Relaxed structures from a DFT study of the etch step (*Si)(*SiH)SiI2 → the surface without it + SiI2(g) (SiI2 leaving; once the site has reacted with 1 HI) on Si(110), with one H on each top Si atom

They can include metastable forms, forms that only their symmetry keeps from distorting, and reference structures, such as a clean host or a free molecule. Many lattices were held, and may come from another functional. Learned potentials proposed many of the starting structures, and made any amorphous part.

A slab (24 H, 2 I and 60 Si atoms), relaxed in r2SCAN+rVV10 with the first 24 atoms held:
86
Lattice="11.531 0 0 0 10.8715 0 0 0 25" pbc="T T F"
H 0 0.874 6
H 3.844 0.874 6
H 7.687 0.874 6
H 1.922 3.203 6
H 5.766 3.203 6
H 9.609 3.203 6
H 0 6.309 6
H 3.844 6.309 6
H 7.687 6.309 6
H 1.922 8.639 6
H 5.766 8.639 6
H 9.609 8.639 6
Si 0 0 7.214
Si 3.844 0 7.214
Si 7.687 0 7.214
Si 1.922 4.077 7.214
Si 5.766 4.077 7.214
Si 9.609 4.077 7.214
Si 0 5.436 7.214
Si 3.844 5.436 7.214
Si 7.687 5.436 7.214
Si 1.922 9.513 7.214
Si 5.766 9.513 7.214
Si 9.609 9.513 7.214
Si 0.017 1.37 9.11
Si 3.857 1.371 9.122
Si 7.668 1.372 9.128
Si 1.934 2.718 9.109
Si 9.609 2.699 9.108
Si 3.852 6.779 9.145
Si 7.671 6.783 9.117
Si 11.524 6.803 9.109
Si 1.929 8.145 9.122
Si 5.761 8.154 9.123
Si 9.591 8.158 9.125
Si 5.764 2.744 9.193
Si 0.021 0.019 11.019
Si 3.846 0.017 11.034
Si 1.925 4.056 11.028
Si 9.606 4.05 11.013
Si 7.689 5.4 11.016
Si 11.526 5.408 10.989
Si 1.943 9.52 11.024
Si 5.753 9.518 11.035
Si 9.599 9.608 10.98
Si 7.647 0.051 11.067
Si 3.847 5.407 11.074
Si 5.755 4.045 11.22
Si -0.001 6.872 12.8
Si 7.792 6.883 12.798
Si 1.898 2.701 12.945
Si 9.592 2.713 12.944
Si 1.958 8.121 12.906
Si 5.802 8.1 12.904
Si 9.66 8.26 12.853
Si 3.796 1.288 13.015
Si 11.513 1.348 12.954
Si 3.878 6.736 13.003
Si 7.659 1.36 13.053
Si 5.687 2.66 13.25
H 6.543 4.93 14.558
Si 7.87 5.632 14.73
Si 11.495 5.588 14.699
Si 1.765 4.149 14.774
Si 9.672 4.16 14.777
Si 1.881 9.413 14.839
Si 5.807 9.401 14.826
Si 9.647 9.493 14.845
Si 3.841 10.652 14.823
Si 0.024 10.843 14.858
Si 7.7 10.781 14.899
Si 3.718 5.444 15.005
Si 5.249 3.716 15.519
H 1.387 3.32 15.94
H 11.51 6.418 15.94
H 7.768 6.535 15.902
H 9.821 3.35 16.012
H 1.831 8.529 16.041
H 5.796 8.516 16.03
H 9.679 8.551 16.003
H 3.88 0.521 16.1
H 7.674 0.732 16.144
H 0.056 0.828 16.081
H 3.572 6.373 16.164
I 7.074 3.75 17.263
I 3.719 2.743 17.382

A slab (24 H, 2 I and 60 Si atoms), relaxed in r2SCAN+rVV10 with the first 24 atoms held:
86
Lattice="11.531 0 0 0 10.8715 0 0 0 25" pbc="T T F"
H 0 0.874 6
H 3.844 0.874 6
H 7.687 0.874 6
H 1.922 3.203 6
H 5.766 3.203 6
H 9.609 3.203 6
H 0 6.309 6
H 3.844 6.309 6
H 7.687 6.309 6
H 1.922 8.639 6
H 5.766 8.639 6
H 9.609 8.639 6
Si 0 0 7.214
Si 3.844 0 7.214
Si 7.687 0 7.214
Si 1.922 4.077 7.214
Si 5.766 4.077 7.214
Si 9.609 4.077 7.214
Si 0 5.436 7.214
Si 3.844 5.436 7.214
Si 7.687 5.436 7.214
Si 1.922 9.513 7.214
Si 5.766 9.513 7.214
Si 9.609 9.513 7.214
Si 0.013 1.342 9.133
Si 3.852 1.351 9.123
Si 7.693 1.354 9.143
Si 1.928 2.706 9.111
Si 5.775 2.705 9.115
Si 9.62 2.709 9.133
Si 3.839 6.822 9.098
Si 7.685 6.789 9.128
Si 11.513 6.808 9.128
Si 1.911 8.154 9.125
Si 5.778 8.161 9.131
Si 9.583 8.177 9.144
Si 1.923 4.071 11.014
Si 5.748 4.083 11.008
Si 9.616 4.075 11.048
Si 0.007 5.435 11.034
Si 3.846 5.443 10.978
Si 7.692 5.425 11.044
Si 0.012 10.827 11.039
Si 3.86 10.835 11.021
Si 7.646 0.094 11.139
Si 1.957 9.461 11.074
Si 5.791 9.502 11.067
Si 9.581 9.553 11.07
Si 3.793 1.324 12.915
Si 11.46 1.317 12.934
Si 1.852 2.635 12.873
Si 9.589 2.747 12.99
Si 5.518 2.916 13.034
Si 3.982 6.671 12.979
Si 0.071 6.789 12.953
Si 7.775 6.788 12.957
Si 2.028 8.071 13.003
Si 5.835 8.121 12.984
Si 9.671 8.168 12.964
Si 7.554 1.54 13.092
Si 4.296 4.689 14.337
Si 2.093 3.956 14.772
Si 0.253 5.418 14.845
Si 3.844 10.856 14.847
Si 7.661 0.03 14.9
Si 9.852 4.104 14.891
Si 8.031 5.562 14.936
Si 1.938 9.496 14.872
Si 5.768 9.513 14.877
Si 9.598 9.555 14.862
Si 0.015 10.848 14.854
H 6.865 4.681 15.156
H 4.946 4.98 15.706
H 3.861 0.88 16.045
H 2.034 3.07 15.973
H 0.051 0.857 16.06
H 9.798 3.238 16.106
H 0.263 6.281 16.06
H 8.122 6.534 16.058
H 1.931 8.665 16.113
H 5.755 8.653 16.1
H 9.566 8.703 16.088
H 7.668 0.809 16.175
Si 4.491 4.087 17.406
I 3.109 6.137 17.945
I 6.706 4.622 18.47

A slab (24 H and 59 Si atoms), relaxed in r2SCAN+rVV10 with the first 24 atoms held:
83
Lattice="11.531 0 0 0 10.8715 0 0 0 25" pbc="T T F"
H 0 0.874 6
H 3.844 0.874 6
H 7.687 0.874 6
H 1.922 3.203 6
H 5.766 3.203 6
H 9.609 3.203 6
H 0 6.309 6
H 3.844 6.309 6
H 7.687 6.309 6
H 1.922 8.639 6
H 5.766 8.639 6
H 9.609 8.639 6
Si 0 0 7.214
Si 3.844 0 7.214
Si 7.687 0 7.214
Si 1.922 4.077 7.214
Si 5.766 4.077 7.214
Si 9.609 4.077 7.214
Si 0 5.436 7.214
Si 3.844 5.436 7.214
Si 7.687 5.436 7.214
Si 1.922 9.513 7.214
Si 5.766 9.513 7.214
Si 9.609 9.513 7.214
Si 0.009 1.34 9.134
Si 3.853 1.351 9.123
Si 7.692 1.353 9.143
Si 1.925 2.704 9.113
Si 5.776 2.706 9.116
Si 9.618 2.709 9.134
Si 3.838 6.826 9.09
Si 7.685 6.787 9.135
Si 11.513 6.809 9.128
Si 1.911 8.156 9.123
Si 5.779 8.161 9.13
Si 9.581 8.175 9.145
Si 1.923 4.071 11.013
Si 5.743 4.086 11.005
Si 9.616 4.075 11.049
Si 0.007 5.435 11.034
Si 3.843 5.447 10.96
Si 0.009 10.82 11.04
Si 3.866 10.84 11.024
Si 7.647 0.097 11.142
Si 7.689 5.422 11.058
Si 1.959 9.467 11.07
Si 5.796 9.502 11.067
Si 9.576 9.544 11.078
Si 3.803 1.342 12.911
Si 11.465 1.313 12.932
Si 1.854 2.634 12.874
Si 9.594 2.745 12.989
Si 5.515 2.954 13.048
Si 3.973 6.658 12.957
Si 0.072 6.788 12.956
Si 7.758 6.769 12.992
Si 2.03 8.068 12.987
Si 5.824 8.113 12.979
Si 9.66 8.152 12.976
Si 7.547 1.557 13.088
Si 4.305 4.744 14.365
Si 2.125 3.956 14.761
Si 0.276 5.406 14.841
Si 0.02 10.841 14.85
Si 3.845 10.864 14.834
Si 7.66 0.037 14.887
Si 9.873 4.098 14.89
Si 1.947 9.493 14.858
Si 5.767 9.521 14.86
Si 9.596 9.558 14.861
Si 8.047 5.548 14.987
H 6.904 4.669 15.318
H 4.9 5.118 15.674
H 3.859 0.874 16.042
H 2.082 3.1 15.985
H 0.06 0.85 16.057
H 9.831 3.223 16.1
H 0.293 6.262 16.066
H 8.197 6.525 16.101
H 1.953 8.663 16.101
H 5.755 8.673 16.092
H 9.557 8.72 16.097
H 7.661 0.805 16.17
